Computed values

Q: What does EAM (force field) give for the (1 1 0) surface of Co4Fe5 (space group I4/mmm) (11.9 Å film)?
A: The γ_surf is 1.69 J/m².